Computed values

Task: estimate the DFT (PBEsol) result for As2GeMg (I-42d, tetragonal).
Answer: theoretical bandgap 0.7 eV

When HfO2 (phase not stated) is measured, the band gap is 5.78 eV.
Q: What does HSEsol give for HfO2 (P42/nmc)?
A: The theoretical bandgap is 6.1 eV.